DFT results

Calculations on the recoil ejection of SiF from the surface of Si(111), with one F on each top Si atom (kick along the outward normal to the group SiF as a whole, which has 3 Si-Si bonds to the surface and whose Si lies 1.61 Å below the highest atom, 1.15 nm² cell at 0 K) with HSE06 on r2SCAN geometries (remark: the same calculation in r2SCAN missed its lab check on differences between elements' cohesive energies) yield an unrelaxed binding energy of SiF (cost of removal as a neutral unit, all atoms fixed) of 6.21 eV.